r2SCAN shifted to the HSE06 gap run on MnGa2Se4 (I-4) finished: calculated E_onset − E_g = 0.08 eV, photon energy hν at the 10 per micron onset of direct absorption = 3.22 eV, 589 nm absorption coefficient due to k-conserving transitions = 0.00 per μm, ideal solar conversion efficiency of a 0.5 micron thick PV cell without phonon-assisted absorption = 7.6 %
r2SCAN shifted to the HSE06 gap run on Sr3C3H2 (Cmcm) finished: calculated E_onset − E_g = 0.44 eV, photon energy hν at the 10 per micron onset of direct absorption = 2.29 eV, ideal solar conversion efficiency of a 0.5 micron thick PV cell without phonon-assisted absorption = 16.8 %
r2SCAN shifted to the HSE06 gap run on BaCu2EuF2Se2 (P4mm) finished: calculated E_onset − E_g = 0.25 eV, photon energy hν at the 10 per micron onset of direct absorption = 3.16 eV, 589 nm absorption coefficient due to k-conserving transitions = 0.00 per μm, ideal solar conversion efficiency of a 0.5 micron thick PV cell without phonon-assisted absorption = 12.8 %
r2SCAN+rVV10 shifted to the HSE06 gap run on GeIn2Se (I-42d) finished: calculated E_onset − E_g = 0.07 eV, photon energy hν at the 10 per micron onset of direct absorption = 1.81 eV, 589 nm absorption coefficient due to k-conserving transitions = 22 per μm, ideal solar conversion efficiency of a 0.5 micron thick PV cell without phonon-assisted absorption = 13.5 %
r2SCAN shifted to the HSE06 gap run on AgNa2NbSe4 (I-42m) finished: calculated E_onset − E_g = 0.20 eV, photon energy hν at the 10 per micron onset of direct absorption = 2.11 eV, 589 nm absorption coefficient due to k-conserving transitions = 9.5 per μm, ideal solar conversion efficiency of a 0.5 micron thick PV cell without phonon-assisted absorption = 22.9 %
r2SCAN+rVV10 shifted to the HSE06 gap run on Br6K3Pa (P2_1/c) finished: calculated E_onset − E_g = 0.11 eV, photon energy hν at the 10 per micron onset of direct absorption = 6.36 eV, 589 nm absorption coefficient due to k-conserving transitions = 6.6 per μm, ideal solar conversion efficiency of a 0.5 micron thick PV cell without phonon-assisted absorption = 13.8 %
r2SCAN shifted to the HSE06 gap run on BSc3Se6 (Cmc2_1) finished: calculated E_onset − E_g = 0.21 eV, photon energy hν at the 10 per micron onset of direct absorption = 2.66 eV, 589 nm absorption coefficient due to k-conserving transitions = 0.90 per μm, ideal solar conversion efficiency of a 0.5 micron thick PV cell without phonon-assisted absorption = 19.0 %
r2SCAN+rVV10 shifted to the HSE06 gap run on BaSe3 (barium triselenide) (P2_12_12) finished: calculated E_onset − E_g = 0.17 eV, photon energy hν at the 10 per micron onset of direct absorption = 1.73 eV, ideal solar conversion efficiency of a 0.5 micron thick PV cell without phonon-assisted absorption = 28.0 %
r2SCAN shifted to the HSE06 gap run on Ho3LaS6 (P2_1/m) (remark: 4f levels left out) finished: calculated E_onset − E_g = 0.76 eV, photon energy hν at the 10 per micron onset of direct absorption = 3.71 eV, 589 nm absorption coefficient due to k-conserving transitions = 0.025 per μm, ideal solar conversion efficiency of a 0.5 micron thick PV cell without phonon-assisted absorption = 8.4 %
r2SCAN shifted to the HSE06 gap with spin–orbit coupling run on GeI4Pb (C2/m) finished: calculated E_onset − E_g = 0.06 eV, photon energy hν at the 10 per micron onset of direct absorption = 2.82 eV, 589 nm absorption coefficient due to k-conserving transitions = 0.00 per μm, ideal solar conversion efficiency of a 0.5 micron thick PV cell without phonon-assisted absorption = 15.4 %
r2SCAN+U shifted to the HSE06 gap run on Ca2O6VW (P2_1/c) finished: calculated E_onset − E_g = 0.25 eV, photon energy hν at the 10 per micron onset of direct absorption = 1.70 eV, 589 nm absorption coefficient due to k-conserving transitions = 75 per μm, ideal solar conversion efficiency of a 0.5 micron thick PV cell without phonon-assisted absorption = 22.9 %
r2SCAN shifted to the HSE06 gap run on BeOsSi (I4mm) finished: calculated E_onset − E_g = 1.43 eV, photon energy hν at the 10 per micron onset of direct absorption = 2.84 eV, 589 nm absorption coefficient due to k-conserving transitions = 0.00 per μm, ideal solar conversion efficiency of a 0.5 micron thick PV cell without phonon-assisted absorption = 4.2 %
r2SCAN+rVV10 shifted to the HSE06 gap run on BrCuIO2Pb2 (Cm) finished: calculated E_onset − E_g = 0.37 eV, photon energy hν at the 10 per micron onset of direct absorption = 1.91 eV, 589 nm absorption coefficient due to k-conserving transitions = 13 per μm, ideal solar conversion efficiency of a 0.5 micron thick PV cell without phonon-assisted absorption = 19.7 %
r2SCAN+rVV10 shifted to the HSE06 gap run on As2Cu2K3Rb (Pm) finished: calculated E_onset − E_g = 0.39 eV, photon energy hν at the 10 per micron onset of direct absorption = 2.53 eV, 589 nm absorption coefficient due to k-conserving transitions = 0.50 per μm, ideal solar conversion efficiency of a 0.5 micron thick PV cell without phonon-assisted absorption = 17.3 %
r2SCAN shifted to the HSE06 gap with spin–orbit coupling run on NaPb2NpO6 (P21/c) finished: calculated E_onset − E_g = 0.03 eV, photon energy hν at the 10 per micron onset of direct absorption = 3.53 eV, 589 nm absorption coefficient due to k-conserving transitions = 0.00 per μm, ideal solar conversion efficiency of a 0.5 micron thick PV cell without phonon-assisted absorption = 16.4 %
r2SCAN+rVV10 shifted to the HSE06 gap run on Cs2S10Sb2Sn3 (P2_1/c) finished: calculated E_onset − E_g = 0.12 eV, photon energy hν at the 10 per micron onset of direct absorption = 3.08 eV, 589 nm absorption coefficient due to k-conserving transitions = 0.00 per μm, ideal solar conversion efficiency of a 0.5 micron thick PV cell without phonon-assisted absorption = 7.5 %
r2SCAN shifted to the HSE06 gap run on Ac2CuOP2 (C2/m) finished: calculated E_onset − E_g = 0.21 eV, photon energy hν at the 10 per micron onset of direct absorption = 1.81 eV, 589 nm absorption coefficient due to k-conserving transitions = 20 per μm, ideal solar conversion efficiency of a 0.5 micron thick PV cell without phonon-assisted absorption = 11.4 %
r2SCAN+rVV10 shifted to the HSE06 gap run on Np2Rb2Se6Sn (C2/m) finished: calculated E_onset − E_g = 0.09 eV, photon energy hν at the 10 per micron onset of direct absorption = 1.85 eV, 589 nm absorption coefficient due to k-conserving transitions = 3.7 per μm, ideal solar conversion efficiency of a 0.5 micron thick PV cell without phonon-assisted absorption = 30.2 %
r2SCAN+rVV10 shifted to the HSE06 gap run on CaCl8IrLi2 (P-1) finished: calculated E_onset − E_g = 0.05 eV, photon energy hν at the 10 per micron onset of direct absorption = 1.70 eV
r2SCAN+rVV10 shifted to the HSE06 gap run on C8H6Cd2I4N4 (P21/c) finished: calculated E_onset − E_g = 0.05 eV, photon energy hν at the 10 per micron onset of direct absorption = 3.83 eV, 589 nm absorption coefficient due to k-conserving transitions = 0.00 per μm, ideal solar conversion efficiency of a 0.5 micron thick PV cell without phonon-assisted absorption = 13.2 %
r2SCAN+rVV10 shifted to the HSE06 gap run on Ag6Se8TaV (P-4m2) finished: calculated E_onset − E_g = 0.28 eV, photon energy hν at the 10 per micron onset of direct absorption = 2.39 eV, 589 nm absorption coefficient due to k-conserving transitions = 2.8 per μm, ideal solar conversion efficiency of a 0.5 micron thick PV cell without phonon-assisted absorption = 19.8 %
r2SCAN shifted to the HSE06 gap run on AsHMg2 (P2_1/m) finished: calculated E_onset − E_g = 0.23 eV, photon energy hν at the 10 per micron onset of direct absorption = 3.55 eV, 589 nm absorption coefficient due to k-conserving transitions = 0.00 per μm, ideal solar conversion efficiency of a 0.5 micron thick PV cell without phonon-assisted absorption = 7.0 %
r2SCAN+rVV10 shifted to the HSE06 gap run on AgCl6PuRb (P-31c) finished: calculated E_onset − E_g = 0.04 eV, photon energy hν at the 10 per micron onset of direct absorption = 2.23 eV, 589 nm absorption coefficient due to k-conserving transitions = 0.13 per μm, ideal solar conversion efficiency of a 0.5 micron thick PV cell without phonon-assisted absorption = 16.9 %
r2SCAN+rVV10 shifted to the HSE06 gap run on AgAsKRb (Ama2) finished: calculated E_onset − E_g = 0.34 eV, photon energy hν at the 10 per micron onset of direct absorption = 2.45 eV, 589 nm absorption coefficient due to k-conserving transitions = 0.59 per μm, ideal solar conversion efficiency of a 0.5 micron thick PV cell without phonon-assisted absorption = 18.1 %